Calculated properties

rock-salt indium(III) nitride (space group Fm-3m, #225), point defect F_N, site fraction 1/16
functional: PBEsol
N(E) within ~0.4 eV of EF: 0.091 states/eV per atom

corundum-type V2O3 (space group R-3c)
functional: mBEEF
N(E) within ~0.4 eV of EF: 0.503 states/eV per atom
spin polarisation in the vicinity of the Fermi level: 100 %
largest atomic spin magnetic moment: 1.976 μB
experimental value: ordered moment = 1.2 μB (for V)